WC run on ordered Cd0.25Hg0.25Zn0.5Se (space group I-4) (remark: doubtful: it includes the strain energy of another functional's geometry) finished: energy of mixing from CdZnSe2 and HgZnSe2 in the I-42d structure = 0.240 meV/atom